Calculated properties

At the r2SCAN+rVV10 level, InSbTe in P-3m1, no. 164 shows a ΔEf of -0.26 eV per atom.
At the r2SCAN meta-GGA level, MoCa3O5 in P6_3/mmc, no. 194 shows a mass density of 3.86 g cm⁻³, an energy above the convex hull of competing phases of 249 meV per atom and an E_coh of 5.55 eV per atom.
According to r2SCAN+rVV10, BO in Pnnm has an average volume per atom of 10.0 Å³ per atom.
At the r2SCAN+rVV10 level, Sr3B14F6 in Cmcm shows a magnetic moment of 0.00 μB/atom.
At the r2SCAN+U level, MoMnNaO5 in Cm, no. 8 shows a mass density of 3.83 g cm⁻³ and an energy above the convex hull of competing phases of 94 meV per atom.
At the r2SCAN meta-GGA level, the (170) surface plane of FeMnB in Cmcm, no. 63 shows a γ_surf of 2.53 J m⁻².
According to r2SCAN meta-GGA, the (001) surface plane of BaKr2F6 in C2/m, no. 12 has a γ_surf of 0.04 J m⁻².
According to r2SCAN+rVV10, AuZn2Bi in P21/m has a mass density of 10.91 g cm⁻³, an energy above the convex hull of competing phases of 29 meV per atom, an E_coh of 2.55 eV per atom and a density of states at the Fermi energy of 0.27 per eV per atom.
At the r2SCAN meta-GGA level, SnSr3OSe4 in I4cm, no. 108 (spin-restricted) shows a mass density of 4.84 g cm⁻³ and an E_coh of 4.31 eV per atom.
According to r2SCAN+rVV10, WRu2O7 in P-1, no. 2 has a mass density of 7.61 g cm⁻³, an energy above the convex hull of competing phases of 61 meV per atom, an E_coh of 5.79 eV per atom and a density of states at the Fermi energy of 0.18 per eV per atom.
At the diffusion Monte Carlo on cohesion (with LDA's fixed nodes) level, SrBa6I14 in R-3, no. 148 shows a cohesive energy E_coh from diffusion quantum Monte Carlo of 3.65 eV per atom.
According to r2SCAN meta-GGA, the (110) surface plane of Mn2WTi in Fm-3m, no. 225 (spin-restricted) has a γ_surf of 3.36 J m⁻².
At the HSE06 hybrid DFT level, Ca2Ag2Cs4F11 in P4mm, no. 99 shows a magnetic moment of 0.00 μB/atom.
According to r2SCAN meta-GGA, Au2Ca2O3 in Pmm2, no. 25 has a ΔEf of -1.87 eV per atom.
According to r2SCAN meta-GGA, AuCu2Pd3Ni2 in P-4m2, no. 115 has a magnetic moment of 0.30 μB/atom.
At the r2SCAN meta-GGA level, GaNb5Sb2 in I4/mcm, no. 140 shows a magnetic moment of 0.00 μB/atom.
According to r2SCAN+rVV10, Fe2GeS4 in P-42m, no. 111 has a mass density of 3.70 g cm⁻³ and an E_coh of 4.24 eV per atom.
At the r2SCAN meta-GGA level, NiW3 in Pm-3n, no. 223 shows a magnetic moment of 0.00 μB/atom.
According to r2SCAN meta-GGA, zircon-type ScAsO4 in I41/amd has a rigidity modulus of 77 GPa and a modulus of elasticity of 199 GPa.
At the r2SCAN meta-GGA level, ordered BeZr0.5Ti0.5O3 in R-3, no. 148 shows a rigidity modulus of 112 GPa and a modulus of elasticity of 287 GPa.
According to DD-RSH-CAM with spin-orbit coupling, SrCO3 in P-62c, no. 190 has a calculated E_gap of 8.83 eV.
According to r2SCAN meta-GGA, ZrMnN2 in P3m1, no. 156 has a stabilisation energy of the lowest-energy order found (collinear or non-collinear) with respect to the candidate's own magnetic order of 26.5 meV per magnetic atom, a frozen-geometry noncollinear (NCL) energy gain of 37.1 meV per magnetic atom, a relative spin angle θ for the closest neighbors that are not collinear of 120 degrees, a noncollinear stabilization energy relative to the most stable collinear configuration of 26.5 meV per magnetic atom, an energy lowering from the most stable planar or collinear to a non-coplanar spin structure of 0.0 meV per magnetic atom and an EFM − E_min (minimum over collinear and non-collinear orders) of 357 meV per magnetic atom.
At the r2SCAN meta-GGA level, Os5Ru4Ti7Sb4 in R3m, no. 160 shows a B0 of 214 GPa.
According to r2SCAN meta-GGA, NbOsO4 in I4_1/a, no. 88 has a magnetic moment of 0.00 μB/atom.